Calculated properties

Formula	Space group	Case	Functional	Binding energy of one added N atom [eV]	Volume that one added N atom takes up [Å³]	Change of the cell's net moment with one N atom added [μB]
Co₃Fe₂	I4/mmm	point defect Nᵢ	DFT (r2SCAN)	-1.54	8.1	-0.30
HfTaC	Pnma	interstitial N	DFT (r2SCAN)	2.90	0.7	0.00
Ni3B	Pnma	interstitial N	DFT (r2SCAN)	-1.03	7.5	0.00
Fe21Al2B6	Fm-3m	interstitial N	DFT (r2SCAN)	-0.14	6.1	0.78
Ga₂Ta₃N	P4₁32	point defect Nᵢ	DFT (r2SCAN)	-0.91	10.4	0.00
ordered Sc₁.₅In₀.₅N	P6₃/mmc	point defect Nᵢ	DFT (r2SCAN)	0.88	10.6	0.00
V12Al3C8	P63/mcm	interstitial N	DFT (r2SCAN)	0.89	0.5	0.00
ordered CdTe₀.₂Se₀.₈	P3m1	point defect Nᵢ	r2SCAN+rVV10	-3.29	-7.2	1